First-principles data

We ran r2SCAN+rVV10 on the removal of one surface atom as H2O(g) on surface obtained by adsorbing 6.8 HCl per nm² on the bare (111) face of bixbyite-structured In2O3 (1.78 nm² surface cell) (remark: not checked against measurements; a rebuilt layer, which a real surface needn't reach; an upper bound) and found that its ΔE_removal at the most favorable site found, with any ligands drawn from the surface is 0.85 eV.